Calculated properties

Formula	Space group	Theory	Result
Y6RhZn	I4/mmm	DFT (r2SCAN)	net magnetization 0.00 μB per atom
C8H34Al2N6O16P4	P-1	r²SCAN+rVV10	E_form -1.05 eV per atom